First-principles data

## iron disilicide (space group #123), randomly distributed substitutional Fe on Si sites, 6.2 defects per 100 total sites or 9% of Si sites, initial moments parallel, no phonons, isotropic average, spin-up and spin-down conductivities summed
r2SCAN + Kubo-Greenwood on PBEsol geometries results
remark: not checked against measurements; spin mixing could raise it; the true value may be far higher, owing to localization; the host has few or slow carriers, so it may be off severalfold; functionals differ widely on it; this functional tends to overestimate metals' moments
ρ$_{0}$: 228 μΩ·cm
residual electrical resistivity normalized by defect concentration: 36 μΩ cm per % of sites

## zinc-blende SiGe (space group F-43m), vacancy of Si next to interstitial H, an ordered alloy, charge +1, atom: Si with 4 Ge at 2.40 to 2.44 Å, 3.8 Å from the defect
PBEsol ΔSCF on r2SCAN geometries results
remark: such values missed their lab check; one k-point can split like atoms by about 0.3 eV; the frozen core may make Si's shifts 10 to 20% too large; less sure, as charge may have moved towards the hole
ΔE$_{B}$(Si 2p) relative to the perfect crystal: 0.16 eV

## an intermediate of the gas-phase ligand exchange MoCl5 + AlI3 → MoCl4I + AlClI2, doublet, with both the old and the new bonds
ωB97M-V//ωB97X-D3(BJ) results
remark: not checked against measurements
ΔH(298 K) relative to separated reactants: -95.9 kJ mol⁻¹

## F segregated at the Σ5 (210)[001] symmetric tilt grain boundary in fcc Rh, one solute per 0.81 nm² of boundary area
RPBE results
remark: only its sign in r2SCAN was checked against measurements
solute-induced change in the work of separation per solute atom in the Rice-Wang model, solute staying where cleavage leaves it (negative = embrittling): -2.85 eV

## Ni(tmeda)Cl$_{2}$* + AlH(CH$_{3}$)$_{2}$* → Ni(tmeda)Cl* + AlH(CH$_{3}$)$_{2}$Cl* on the Al/Ni-terminated NiAl(110) surface, tmeda: tetramethylethylenediamine
RPBE//rev-vdW-DF2 results
remark: only an estimate, as no saddle converged; further bonds break past the saddle
activation barrier with respect to the separately adsorbed reactants: 0.68 eV

## ligand-exchange pathway from MoO$_{2}$Cl$_{2}$ + Si$_{2}$H$_{6}$ to MoH(O)$_{2}$Cl + SiH$_{3}$SiH$_{2}$Cl in the gas phase
ωB97M-V//ωB97X-D3(BJ) results
κ$_{Eckart}$ (highest TS, 100 °C): 1
κ$_{Eckart}$ (highest TS, 200 °C): 1
κ$_{Eckart}$ (highest TS, 300 °C): 1
κ$_{Eckart}$ (highest TS, 400 °C): 1

## Ce-alloyed polar Pca2₁ ZrO$_{2}$ with Ce on 25% of cation sites, unstressed, one Zr$_{24}$Ce$_{8}$O$_{64}$ SQS, uniform polarization inversion, polar → tetragonal → reversed polar
r2SCAN+rVV10 results
remark: not checked against measurements; the polar phase is strongly distorted; the path passes a structure below both polar states
barrier height for polarization switching: 2.8 meV per formula unit

## rhodium aluminide (space group #221), one Cl atom captured by the Rh monovacancy
RPBE on rescaled r2SCAN geometries results
remark: not checked against measurements; the small cell strains the interstitial, raising its energy
log10 of the vacancy concentration per host atom required to trap 50% of the Cl at 100 °C: -55.2
log10 of the vacancy concentration per host atom required to trap 50% of the Cl at 400 °C: -31.1
log10 of the vacancy concentration per host atom required to trap 50% of the Cl at 800 °C: -19.9

## Ni-terminated δ-Ni$_{2}$Si(100) with In substituted for one Ni atom 0.7 Å below the surface, cell edges b₀ < a₀ < c₀, In sits off the site in the optimized structure
rev-vdW-DF2 results
remark: this method missed its lab check on pure metals; the clean slab may be magnetic
substitution energy ΔE$_{sub}$ (In source: InH$_{3}$ gas minus 3/2 H$_{2}$, Ni sink: bulk ferromagnetic Ni): -2.10 eV

## 4H-SiC:In (P63mc, [In] = 1.3×10²¹ cm⁻³, 2.78% of C sites), neutral dopant in a periodic supercell, hexagonal site with 4 Si neighbors, undoped r2SCAN lattice parameters, 3m site symmetry, without SOC
r2SCAN results
remark: not checked against measurements; another form is close in energy, and other methods may prefer it
total moment μ$_{tot}$ per dopant: 0.66 Bohr magnetons
on-site magnetic moment of indium: 0.14 Bohr magnetons
contribution of In's neighbours to the magnetic moment: 0.13 Bohr magnetons

## the reaction SiCl3CH3* → CH3* + SiCl3* on Si-terminated HfSi(210) (axes b < c < a)
optB88-vdW//rev-vdW-DF2 results
remark: not checked against measurements
ΔE$_{r}$ (each adsorbed species calculated separately): -0.59 eV

## B3 aluminium arsenide, F substitutional on As (FAs)
HSE06 results
trap level E$_{t}$ − E$_{v}$ (2+/0): 0.87 eV
trap depth E$_{c}$ − E$_{t}$ (2+/0): 1.22 eV

## dangling bond on nitrogen bridging two silicon atoms, with hydrogen introduced, near the interface of a Si$_{3}$N$_{4}$ film on (001)-oriented Si, 0.6 Å deep in a-Si$_{3}$N$_{4}$, measured from interface 2
HSE06 results
remark: one site in one model; a lower structure may be missing; not checked against measurements
binding energy (positive if bound) relative to interstitial H 4.3 Å into the amorphous Si3N4 (Fermi level at the VBM of Si): 1.14 eV
binding energy (positive if bound) relative to interstitial H 4.3 Å into the amorphous Si3N4 (Fermi level at mid-gap of Si): 1.14 eV
binding energy (positive if bound) relative to interstitial H 4.3 Å into the amorphous Si3N4 (Fermi level at the CBM of Si): 0.98 eV

## Ru (space group P63/mmc), step along [0001] on the (10-10) surface, unreconstructed, terrace ending in a close pair of planes, one layer high, from the vicinal (2-1-10) surface with terraces 4.0 Å wide, second lowest-energy edge termination in PBEsol, whose least coordinated atom is Ru with 5 neighbours
LDA on rescaled PBEsol geometries results
remark: such dipoles came out smaller than the few measured ones
step dipole moment per repeat unit (positive when it reduces the work function): 0.333 D

## gaseous WO2Cl2, name: dichlorodioxotungsten
ωB97M-V without VV10//ωB97X-D3(BJ) results
remark: not checked against measurements
mean static electronic polarizability ⟨α⟩: 10.4 Å^3

## Mn at a Σ = 13 (431)[-111] symmetric tilt GB in face-centred cubic Cu, one solute per 0.98 nm² of boundary area
r2SCAN results
remark: only its sign was checked against measurements
ΔW$_{sep}$ per solute atom (Rice-Wang), solute at the most stable site of either fracture surface, negative for embrittlement: 0.24 eV
change in work of separation per unit area (solute at its most stable site on either fracture surface): 0.04 J m-2

## O-terminated TiN(111) with 1 ML O on the sites of the next N layer and H on 1/3 of the O atoms, reaction O-H* + AlMe2(OiPr) → O-AlMe(OiPr)* + CH4 (AlMe2(OiPr) = isopropoxodimethylaluminium), 10 Pa gas pressure, 0.93 nm² cell
transition-state theory on rev-vdW-DF2//r2SCAN+rVV10 results
remark: this method missed its lab check on sticking probabilities
log10 of the reaction probability per surface collision at 250 °C: 0.0

## α-quartz SiO2(0001) with 9.7 geminal silanols per nm², band of the Si-O stretch of OH bonded to Si (mixed with the motion of the slab's own bonds; the lower in wavenumber of 2 such; one mode per cell), cell area 1.4 nm²
rev-vdW-DF2 results
remark: not checked against measurements; less sure, as it couples to atoms that were held
IR intensity per cell with the field normal to the surface: 410 km/mol

## 4H-carborundum (space group #186), Ru substitutional on Si (RuSi), polytype 4H, site Si_h, charge state 0
HSE06 results
remark: from a small supercell, whose images affect the defect strongly
on-site spring constant k$_{min}$ of ruthenium in the most compliant direction: 21.7 eV/Å²
middle eigenvalue of the on-site force-constant matrix of Ru: 21.7 eV/Å²
largest eigenvalue of the on-site force-constant matrix of Ru: 22.4 eV/Å²

## N on O's site near the interface of amorphous Al2O3 on amorphous InGaZnO4, 2.7 Å into the amorphous InGaZnO4 from interface 2
TASK results
remark: one site in one model; a metastable level in HSE06; the glass itself may hold the carrier; includes a wider rearrangement of the stack; the same calculation in HSE06 missed its lab check
trap energy E$_{T}$ − E$_{V}$ for the 0/-1 transition, with respect to the a-InGaZnO$_{4}$ valence band: 0.61 eV

## the reaction Mo(NH)F6* → Mo(NH)F5* + F* on Mo/N-terminated β-Mo2N(001)
harmonic transition-state theory on RPBE//rev-vdW-DF2 results
log10(k$_{1}$/s⁻¹), forward step, T = 200 °C: 12.1
log10(k$_{1}$/s⁻¹), forward step, T = 300 °C: 12.2
log10(k$_{1}$/s⁻¹), forward step, T = 400 °C: 12.3
log10(k$_{rev}$/s⁻¹) at 300 °C, per site at unit coverages: 0.2

## gas-phase reaction SeCl(NH2) → SeCl + NH2
ωB97M(2)//PBE0-D3(BJ) results
remark: not checked against measurements
ΔH$_{diss}$(298 K) of the bond: 264.8 kJ mol⁻¹

## cubic diamond (carbon), substitutional Mo (MoC), net magnetization 2 μB (q = 0), 1 μB (q = -1)
HSE06 results
mass-weighted displacement ΔQ between charge states 0 and -1: 0.18 amu^½ Å
max. atomic displacement, 0/-1: 0.01 Å

## chlorine-terminated silicon (100) (2×1, one chlorine per dimer atom) compared to amorphous SiO$_{2}$ with 4.1 OH groups per square nanometer, initial uptake of PCl3 with no inhibitor, precursor gas at 10 Pa
transition-state theory on HSE06-D3(BJ)//r2SCAN+rVV10 (no better than guessing on published processes) results
remark: r2SCAN+rVV10 missed its lab check on sticking probabilities; first steps on ideal surfaces, not a film's selectivity; one patch of a glass that a learned potential made; the limits are for a further step that takes 1 s or no time; the slab has a lower form; this approach missed its lab check on selectivity
lower limit on log10 of the uptake rate on Cl-terminated Si normalized to that on SiO$_{2}$ at 400 °C: -14.3
lower limit on log10 of the uptake rate on Cl-terminated Si normalized to that on SiO$_{2}$ at 500 °C: -14.2
lower limit on log10 of the uptake rate on Cl-terminated Si normalized to that on SiO$_{2}$ at 600 °C: -14.1
upper limit on the base-10 logarithm of the ratio of precursor uptake rates on chlorine-passivated silicon versus SiO$_{2}$ at 400 °C: -7.6
upper limit on the base-10 logarithm of the ratio of precursor uptake rates on chlorine-passivated silicon versus SiO$_{2}$ at 500 °C: -6.6
upper limit on the base-10 logarithm of the ratio of precursor uptake rates on chlorine-passivated silicon versus SiO$_{2}$ at 600 °C: -5.8